AlAuNb4 (Cmmm, no. 65) by r2SCAN meta-GGA => product of resistivity and electron mean free path along the least favourable axis 17.3 ×10⁻¹⁶ Ω m²
BaLi3NaB6O12 (R-3, no. 148) by r2SCAN meta-GGA => mean Bader basin volume V_Bader of Na 8.1 Å3, mean Bader basin volume V_Bader of Li 3.1 Å3, mean Bader basin volume V_Bader of Ba 25.7 Å3, mean Bader basin volume V_Bader of B 1.4 Å3, mean Bader basin volume V_Bader of O 15.5 Å3
Np3NaCs4Se8 (R-3m, no. 166) by r2SCAN+rVV10 => μ0M 0.22 T, P(EF) 100 %
In4Au2Y3 (C2/m, no. 12) by r2SCAN meta-GGA => formation energy per atom -0.7 eV atom⁻¹
Ca2Cu4SnGe3 (P-4m2) by r2SCAN meta-GGA => Cu 3d PDOS per atom integrated over occupied states 9.7, occupied Cu 3d band center relative to the Fermi level -3.38 eV, Sn 5s PDOS per atom integrated over occupied states 1.5, occupied Sn 5s band center relative to the Fermi level -7.59 eV, Sn 5p PDOS per atom integrated over occupied states 3.1, occupied Sn 5p band center relative to the Fermi level -3.48 eV
HfVMn (Imma) by r2SCAN meta-GGA => bulk modulus B 114 GPa
Au2RbCsSe2 (Amm2, no. 38) by HSE06 hybrid DFT => computed direct band gap 2.91 eV, computed SOC-corrected band gap 2.47 eV, computed direct band gap with SOC 2.80 eV
CuNi8Ca3 (R3m, no. 160) by r2SCAN meta-GGA => μ0M 0.17 T, P(EF) -46 %